First-principles data

fcc lanthanum (Fm-3m), (001) surface plane, 7.7-Å-thick slab by LDA → electronic density of states near the Fermi level (within about 0.2 eV) 1.418 states/eV per atom
HfO2 (P42/nmc), (100) surface, 5.4 Å film by optB88-vdW (remark: doubtful: it includes the strain energy of another functional's geometry) → specific surface energy 2.1 J/m^2
3R-copper gallium oxide, neutral vacant copper site, 28 atoms per supercell, pure elements as reference by PBEsol+D3(BJ)-ATM → formation enthalpy 1.2 eV
Bi3 Se4 (R-3m), neutral interstitial nitrogen, 28-atom host supercell by r²SCAN+D3(BJ) → displacement d_max of the most displaced host atom 0.679 Å
K1 Li1 S2 Zn1 (I-4m2), (100) surface plane, 5.9-Å-thick slab by PBE → IP 4.5 eV
Hf3Zr2N5 (C2/m), Ti substituting for Hf (site 2 of 2), 1 in 9 by r2SCAN → electronic density of states near the Fermi level (within about 0.4 eV) 0.320 states/eV per atom
As1 Ga3 Sb2 (Imm2), (100) surface plane, 8.6-Å-thick slab by LDA → electron affinity (EA) 4.1 eV
B1 cadmium(II) oxide, (110) surface plane, 8.3-Å-thick slab by revPBE (remark: doubtful: it includes the strain energy of another functional's geometry) → specific surface energy 1.0 J/m^2 [measured: CdO (Fm-3m): mean surface energy 0.5 J/m² (rough surface enthalpy from heat of dissolution of powder, heat of solution calorimetry)]